DFT results

| crystal | space group | lab value | theory | remark | result |
|---|---|---|---|---|---|
| Sm2H4S | R-3m | - | DFT-HSE06 | 4f levels left out | computed E_g (direct) 2.09 eV |
| trigonal CaScPt₂Zn₂ | #164 | - | DFT-r2SCAN | - | (ρλ)_max (worst transport axis) 17.8 ×10⁻¹⁶ Ω m² |
| tetragonal K₂AgAsO₄ | #82 | - | DFT-r2SCAN | - | volume per atom 16.8 Å3/atom |
| SrMg2IrGa | P4/mmm | - | DFT-r2SCAN | - | real part of the dielectric function at 633 nm 9.2; imaginary permittivity ε″ at 633 nm 9.6 |
| tetragonal Ni₁₂ZnSb₃ | #123 | - | DFT-r2SCAN | - | stiffness matrix element C11 279 GPa; stiffness matrix element C12 133 GPa; stiffness matrix element C13 156 GPa; stiffness matrix element C33 250 GPa; stiffness matrix element C44 99.8 GPa; stiffness matrix element C66 86.3 GPa |
| orthorhombic VOCl₃ | #62 | - | r²SCAN+rVV10 | - | d_NN(V–O) 1.56 Å; d_NN(V–Cl) 2.13 Å |
| Ba2In3Ge | Pmm2 | - | DFT-r2SCAN | - | ε_2^inter(3 eV) 12; ε_2^inter(5 eV) 6.4 |
| orthorhombic SrAgZnAl₂ | #44 | - | DFT-r2SCAN | - | ΔE_f -0.25 eV per atom |
| orthorhombic Mg₆Ga₅Ge | #65 | - | DFT-r2SCAN | - | hyperbolic spectral bandwidth Δ(ħω) 0.00 eV; mean imaginary part of the interband dielectric function from 800 to 2500 nm 30 |
| monoclinic Ba₂Sn₂Sb₂As | #12 | - | r²SCAN+rVV10 | - | optical absorption per unit volume of a small spherical particle in water between 400 and 700 nm 11 μm²/μm³; optical absorption per unit volume of a small spherical particle in water between 700 and 1350 nm 4.7 μm²/μm³ |
| triclinic C₇H₉ClN₄O₂ | #2 | - | r²SCAN + SOC | - | spin splitting ΔE_VB 0.00 meV; linear-in-k valence-band spin-splitting parameter 0.00 eV Å; conduction-band spin splitting 0.00 meV; SOC-induced spin-splitting parameter α (conduction band) 0.00 eV Å |
| monoclinic Sr₂(SeO₄)F₂ | #15 | - | DFT-r2SCAN | - | mean Bader effective charge Q_B of Sr 1.71 e; mean Bader effective charge Q_B of Se 2.97 e; mean Bader effective charge Q_B of O -1.17 e; mean Bader effective charge Q_B of F -0.85 e |
| tetragonal Cu₄GeP₈ | #88 | - | DFT-HSE06 | - | computed E_g (direct) 2.12 eV; computed band-gap energy (incl. SOC) 1.84 eV |
| tetragonal La₂Pd₂Zn | #127 | - | DFT-r2SCAN | - | ε_2^inter(3 eV) 10; ε_2^inter(5 eV) 7.0 |
| orthorhombic BaAu₁₀Sb | #47 | - | DFT-r2SCAN | - | volume per atom 21.4 Å3/atom |
| orthorhombic V₃RuRh₂ | #65 | - | DFT-r2SCAN | - | total magnetic moment per atom 0.00 μ_B/atom |
| orthorhombic FeCl₄ | #65 | - | r²SCAN+U+rVV10 | - | total magnetic moment per atom 0.00 μ_B/atom |
| monoclinic Sr₃Ce₂ThAs₆ | #12 | - | r²SCAN+rVV10 | - | mean Bader effective charge Q_B of Sr 1.43 e; mean Bader effective charge Q_B of Ce 1.68 e; mean Bader effective charge Q_B of Th 2.01 e; mean Bader effective charge Q_B of As -1.61 e |
| tetragonal Fe₄Rh₅Cu | #123 | - | DFT-r2SCAN | - | ε_2^inter(0.5 eV) 15; ε_2^inter(0.75 eV) 20; ε_2^inter(1 eV) 27; ε_2^inter(1.25 eV) 35; ε_2^inter(1.5 eV) 31; ε_2^inter(2 eV) 32 |
| cubic TiMnIr₂ | #225 | - | DFT-r2SCAN | - | average Bader volume of Ti 8.5 Å3; average Bader volume of Mn 9.7 Å3; average Bader volume of Ir 19.8 Å3 |
| monoclinic Ca₂Sc₃Bi₄ | #14 | - | r²SCAN+rVV10 | - | volume per atom 27.4 Å3/atom |
| orthorhombic U₃O₈ | #40 | U3O8 (orthorhombic, Amm2): formation enthalpy -3574.8 kJ/mol (298 K) | r²SCAN+U | - | ΔE_f -3.37 eV per atom |
| monoclinic Ti₄InSb | #12 | - | DFT-r2SCAN | - | volume per atom 18.4 Å3/atom |
| monoclinic Y₄Ir₄Ga | #12 | - | DFT-r2SCAN | - | stiffness matrix element C11 162 GPa; stiffness matrix element C12 93.7 GPa; stiffness matrix element C13 113 GPa; stiffness matrix element C22 168 GPa; stiffness matrix element C23 106 GPa; stiffness matrix element C33 159 GPa |